DFT results

Crystal; Space group; Theory; Absorptive part ε2 of the interband dielectric function averaged from 800 to 2500 nm
Sr2Cu4GeP3; P-4m2; r²SCAN; 28
Mg5PdAu2In2; P4/mbm; r²SCAN; 65
CaGe; Cmcm; r²SCAN; 7.1
SrMgGa2Al; I-4m2; r²SCAN; 20
YPd6Au5; Cmmm; r²SCAN; 33
Zr2Pt9Al; P4/mmm; r²SCAN; 25
Sc2Co2Si2C; C2/m; r²SCAN; 34
CaInSn; P21/c; r²SCAN; 22